- amorphous gallium zinc oxide with an atomic Ga:Zn ratio of 1:5, O atom (bonded to 1 Ga and 3 Zn; to 1 Ga and 2 Zn without the defect; 3.03 Å from the defect) at an O vacancy with one H 2.5 Å away (charge -1; as H on metal; the missing O was bonded to 1 Ga and 3 Zn; the metals nearest to the vacant site are Ga at 1.6 Å, Zn at 1.6 Å, Zn at 1.7 Å, Zn at 2.5 Å and Ga at 3.2 Å): DFT (r2SCAN) (remark: not checked against measurements; a learned potential made the glass; metals trap two of the electrons, and in HSE06 such forms are almost never as stable as charge +1; without the cell's charged background, about 0.2 eV higher per unit of positive charge; with the core hole its sign may differ) initial-state O 1s binding-energy shift (relative to its element's mean in the defect-free film) 0.43 eV, initial-state O 1s binding-energy shift (relative to the same atom without the defect) 0.36 eV
- amorphous indium zinc oxide with an atomic In:Zn ratio of 2:1, O atom (neighbours In at 2.21 Å (which has 4 O), Zn at 2.22 Å (5 O), In at 2.33 Å (6 O), In at 2.33 Å (5 O); 2.26 Å from the defect) at an O vacancy with one H 3.1 Å away (charge 0; as H on metal; the missing O was bonded to 3 In and 1 Zn; the metals nearest to the vacant site are In at 1.8 Å, In at 2.2 Å, In at 2.2 Å, In at 3.4 Å and In at 3.5 Å): HSE06 on r2SCAN geometries (remark: a learned potential made the glass; the structure isn't a minimum in HSE06; this form is never the stable one in HSE06) net s spin on the atom (in its PAW sphere) 0.007 electrons, net p spin on the atom (in its PAW sphere) 0.067 electrons
- step in which adsorbed Pt(CH3)2(CO)2 and adsorbed O react to give adsorbed Pt(CH2)(CH3)(CO)2 and adsorbed OH on Pt(111): harmonic transition-state theory on rev-vdW-DF2 (remark: this method missed its lab check on barriers) log10 of the forward rate constant in s⁻¹ (200 °C, per site at unit coverages) -1.3, log10 of the forward rate constant in s⁻¹ (300 °C, per site at unit coverages) 1.2, log10 of the forward rate constant in s⁻¹ (400 °C, per site at unit coverages) 2.9
- CoSi2(110) surface step SiCH3(a) → CH3(a) + Si(a) (Co/Si-terminated face): optB88-vdW//rev-vdW-DF2 (remark: not checked against measurements) reaction energy (each species adsorbed separately) 0.50 eV
- amorphous indium zinc oxide with an atomic In:Zn ratio of 1:2, O atom (bonded to 4 In; 2.74 Å from the defect) at interstitial H (charge +1; as a hydroxyl; nearest metals In at 2.5 Å, In at 2.5 Å, In at 2.6 Å, In at 2.7 Å and In at 3.5 Å): LAK on r2SCAN geometries (remark: such values missed their lab check; a learned potential made the glass; includes a lasting rearrangement of the glass) quadrupole coupling C_Q of ¹⁷O -1.71 MHz
- Aurivillius-phase SBT (space group Cmc2_1), substitutional Mn on the Bi site (Mn_Bi): r2SCAN with HSE06 band edges (remark: a further charge may be stable; this method missed its lab check) highest stable charge 4 e, lowest stable charge -1 e
- monoclinic ZrO2 (space group P21/c), Co on Zr's site, charge +1, spin 2, about C1 symmetry, nucleus: O with 1 Co at 2.19 Å and 2 Zr at 2.25 to 2.28 Å, 2.19 Å from the atom with the most spin: PBEsol on HSE06 geometries (remark: a lower, rearranged state exists; the ground state is unsure; another electronic state than HSE06's) isotropic ¹⁷O hyperfine coupling a -17.9 MHz, axial ¹⁷O hyperfine coupling b (A∥ = a + 2b) -17.4 MHz, quadrupole coupling eQVzz/h of ¹⁷O -7.23 MHz, net spin on the atom (in its Voronoi cell) 0.713 electrons
- surface reaction AlHCl* → AlH* + Cl* over η2-CuAl(001) (Al/Cu termination, b < c < a setting): optB88-vdW//rev-vdW-DF2 (remark: this method puts whole depositions too far uphill) reaction energy (each species adsorbed separately) -0.13 eV